DFT results

* (11-20)-oriented Mo2Ru5 surface [No. 166], 4.0 Å thick film: GGA-PBEsol density of states N(E) averaged over approximately E_F ± 0.2 eV 1.449 states/eV per atom
* Ni9InSn2 [No. 123], neutral vacancy on the In sublattice (V_In), 48-atom supercell, elemental reference states: GGA-PBEsol defect formation energy 3.10 eV
* (110)-oriented RuNiCuAl2 surface [No. 107], 6.3 Å thick film: AM05 work function 4.61 eV
* vanadium aluminum carbide MAX phase, Sb-on-Al substitution (Sb_Al), 1 out of 8: HISS density of states N(E) averaged over approximately E_F ± 0.4 eV 0.422 states/eV per atom
* Mg4TeS3O16 [P-43m]: SCAN0 theoretical E_g 6.69 eV
* LaTa2Ru3 [No. 123]: r2SCAN+SOC theoretical E_g 0.00 eV
* Ba2CaF6 [Immm], Sr substituting for Ba, 1 in 8: DD-r2SCANH theoretical width of the largest electronic gap close to E_F 11.69 eV, theoretical E_LUMO − E_HOMO 11.69 eV
* Ti5AuIn4 [P4/mmm]: r²SCAN ΔE_f -0.29 eV/atom
* Cd3Hg2Se4Te [No. 1], Cu-on-Hg substitution (Cu_Hg) (next to 2 Se and 2 Te), 1 out of 6: r²SCAN (remark: doubtful: the moment doesn't fit the electron count, so bands are partly filled on this k-mesh) net μ_spin per cell 0.572 Bohr magnetons, maximum site-projected spin moment 0.141 Bohr magnetons
* TiPt7 [C2/m], Ta substituting for Ti, 1 in 4: SOGGA11 density of states N(E) averaged over approximately E_F ± 0.4 eV 0.816 states/eV per atom
* IrNi2 [I4/mmm], (001) surface, 20.6 Å film: rVV10 (remark: doubtful: it includes the strain energy of another functional's geometry) surface energy σ 2.39 J/m^2
* GeSeTe [P21/m]: rVV10 lowest q = 0 optical phonon frequency ν_opt (minus sign if imaginary) 50.24 cm-1
* (11-20)-oriented Pb2CdSnTe4 surface [No. 160], 4.5 Å thick film: r²SCAN surface energy σ 0.15 J/m^2
* (110)-oriented VW2Cr3 surface [No. 123], 6.3 Å thick film: r²SCAN surface energy σ 3.56 J/m^2
* BaCaPb [No. 129]: DFT-LDA mean atomic volume 36.8 Å³/atom
* TiAu2 [I4/mmm], Sn substituting for Ti, 11.1% Sn: GGA-PBEsol density of states N(E) averaged over approximately E_F ± 0.4 eV 0.695 states/eV per atom, spin polarization near E_F 16.15 %, net μ_spin per cell 2.09 Bohr magnetons, maximum site-projected spin moment 0.247 Bohr magnetons
* MnSbS2Cl [Pnma]: HSE (remark: not the ground state) theoretical E_g 2.15 eV
* Co2NiCuAl4 [No. 123]: PBEsol+DMFT long-time d-shell moment in the paramagnet (maximum over sites) 0.283 Bohr magnetons, maximum equal-time d-shell moment 1.335 Bohr magnetons
* HfZr4C5 [No. 12], W-on-Zr substitution (W_Zr) (site 1 of 2), 1 out of 12: GGA-PBEsol density of states N(E) averaged over approximately E_F ± 0.4 eV 0.200 states/eV per atom
* Ba2SrIn2P4 [No. 12]: r²SCAN hole effective mass (harmonic mean over directions) 0.734 m_e
* OsTlCl6 [No. 166], neutral vacancy on the Tl sublattice (V_Tl), 32-atom supercell, elemental reference states: BLYP (remark: doubtful: it includes the strain energy of another functional's geometry) defect formation energy 2.77 eV
* Co2Ni6SiGe3 [No. 6], neutral vacancy on the Co sublattice (V_Co) (next to 5 Ge and 8 Ni), 24-atom supercell, elemental reference states: DFT-LDA (remark: doubtful: it includes the strain energy of another functional's geometry) defect formation energy 0.60 eV
* (110)-oriented Ti2FeIr surface [No. 123], 4.2 Å thick film: GGA-PBEsol density of states N(E) averaged over approximately E_F ± 0.2 eV 0.861 states/eV per atom, maximum site-projected spin moment 0.000 Bohr magnetons
* BaMg6Sn2 [No. 123], neutral Sn-on-Mg antisite (Sn_Mg) (14-fold site), 36-atom supercell, elemental reference states: HSE (remark: doubtful: it includes the strain energy of another functional's geometry) defect formation energy -0.22 eV